formula, system, functional, remark, barrier height from the separately adsorbed reactants [eV]
reaction SiCH3* + H* → CH4* + Si* on Si-terminated tetragonal MoSi2(112) precovered with 14.5 O per nm², 1.24 nm² cell, optB88-vdW//rev-vdW-DF2, "the same calculation in rev-vdW-DF2 missed its lab check on clean surfaces' barriers; the surface itself rearranges; the layer rearranges into a higher form than its reference, and a lower one may exist; the layer has a lower arrangement that the search missed; may include a further rebuilding of the surface; a lower minimum lies just before the saddle", 2.08